Computed values

| Compound | Symmetry | Method | Hole conductivity effective mass (directional harmonic mean) [mₑ] |
|---|---|---|---|
| PbSnCSe | R3m | DFT (LDA) | 0.569 |